First-principles data

[SCAN] triclinic BaSiTe3 (#2), (010) face, 7.7-Å-thick slab: electron affinity = 3.8 eV
[PET-OMat-S (machine-learned potential)] CaHfIr (P4/nmm): bulk modulus = 68 GPa
[r²SCAN] tetragonal MnAg3Se4 (#121), (100) face, 5.8-Å-thick slab: mean distance to the nearest neighbour = 2.412 Å, distance between the film's outermost nuclei = 6.356 Å, shortest distance between two atoms = 2.307 Å
[HSE06] BeHg3TeS3 (Amm2): calculated band gap = 0.9 eV
[HSE06] orthorhombic CrIr5 (#38), neutral Cr antisite on the Ir site (CrIr) (site 1 of 5), supercell size: 36 atoms: density of states within about 0.4 eV of the Fermi level = 0.655 states/eV per atom
[MS0] triclinic Si7C4Ge3 (#1), neutral missing Si atom (VSi) (site 5 of 7), supercell size: 28 atoms: density of states within about 0.4 eV of the Fermi level = 0.133 states/eV per atom
[SOGGA] cubic TiWMoAl (#216) (remark: doubtful: it includes the strain energy of another functional's geometry): formation energy = -0.1 eV/atom
[GGA-PBEsol] tetragonal Mg2PdAu4Zn (#123), neutral Zn antisite on the Mg site (ZnMg) (next to 8 Au and 4 Zn), supercell size: 32 atoms: density of states within about 0.4 eV of the Fermi level = 0.300 states/eV per atom
[r²SCAN+rVV10] Cr2TiHf2N5 (R-3m), neutral Ti vacancy, 40-atom cell (remark: doubtful): net spin moment of the cell = 21.18 μB
[r²SCAN] tetragonal BeHg2PbS4 (#111): onset of strong absorption (10 per μm) = 1.800 eV, reflectance at 589 nm = 26.31 %, refractive index at 589 nm = 3.045, extinction coefficient at 589 nm = 0.409, refractive index at 193 nm = 2.028, extinction coefficient at 193 nm = 1.554
[GGA-PBEsol] trigonal RbMgCrBr6 (#149): volume = 33 Å³/atom
[LDA] tetragonal Ag10Zn2AsP (#139) (remark: doubtful: it includes the strain energy of another functional's geometry): formation energy = 0.1 eV/atom